First-principles data

BiS6Sb3, 2D form; PBEsol (remark: doubtful: the cells may differ in a second way, such as a distortion that only some of them made, so their differences needn't come from the stated change); ionisation energy 5.5 eV
ReS3TeW (space group P3m1); WC; calculated electronic band gap 0.0 eV
w-AlN, -4.5% biaxial strain in the (11-20) plane; PBE+D3(BJ); elastic strain energy 48.05 meV per atom; mean in-plane stress (negative in compression) -15.67 GPa
B2 ScCd (space group Pm-3m); PBE; DOS near EF (about ±0.2 eV) 1.050 states/eV per atom; ⟨vF⟩ 3.351 10⁵ m/s; GH 31.62 GPa; VRH-averaged elastic modulus E 81.98 GPa; C11 84.05 GPa; C12 58.57 GPa
Cu2InO4Sc (space group C2/m); MACE-MPA-0 (machine-learned potential); softest optical mode frequency at q = 0 (negative if unstable) 80.61 cm^-1
N5Ti3Zr2 (space group R-3m), at 6 GPa; PBE; calculated electronic band gap 0.0 eV
N2SiZn (space group P-6m2); PBE+D3(BJ); atomic volume 12 Å³/atom
Mg2S3SeZn2 (space group P3m1); SevenNet-l3i5 (machine-learned potential); bulk modulus 58 GPa
MoNbW2 (space group C2/m), C2/m order with 44% unlike pairs; PBEsol; atomic volume 16 Å³/atom
BrCl3Rb4 (space group Pmmm); HSE06@PBE; calculated Eg^dir 6.038 eV
AlBiO3 (space group R3m), +2.4% biaxial strain in the (0001) plane, other dimensions held; r2SCAN; calculated Eg^dir 3.580 eV
LiHV2O6 (space group R3); AM05; hole conductivity effective mass (directional harmonic mean) 2.482 m_e
P2TaV (space group C2), -1% biaxial strain in the (001) plane; r2SCAN; lattice constant a 4.560 Å; b lattice parameter 10.96 Å; c-axis length 7.256 Å; crystallographic density Dx 8.486 g/cc; avg. NN distance rNN 2.414 Å; shortest Ta–neighbor distance in the first coordination shell 2.441 Å
CdMgO6Sn2 (space group R3), -2.4% biaxial strain in the (11-20) plane; HSE06; calculated Eg^dir 3.328 eV
Mn (space group Im-3m); PBE (remark: not the ground state); bulk modulus 245 GPa [measured: Mn (α, I-43m): bulk modulus 120 GPa]
AlSb (space group Pmmn), +1.6% biaxial strain in the (100) plane; PBE; maximum first-shell Al–neighbour separation r_max 2.905 Å; strain component in the direction normal to (100) -1.768 %